DFT results

Pd transport along the Σ9 (221) symmetric [1-10]-tilt grain boundary in face-centered cubic Au / RPBE (remark: the same calculation in r2SCAN missed its lab check) / segregation energy referenced to the solute's lowest-energy site in bulk Au (negative values favor segregation): 0.03 eV